DFT results

the transition state of the gas-phase ligand exchange TaCp(CO)4 + AlCl3 → TaCl(CO)4 + AlCpCl2, singlet path, step 1 of 2 by ωB97X-D3(BJ) → Ta-C distance (bond that the reaction breaks) 2.45 Å, Ta-C Mayer bond order (bond that the reaction breaks) 1.23, Al-Cl distance (bond that the reaction breaks) 2.15 Å, Al-Cl Mayer bond order (bond that the reaction breaks) 0.95, Ta-Cl distance (bond that the reaction forms) 3.01 Å, Ta-Cl Mayer bond order (bond that the reaction forms) 0.26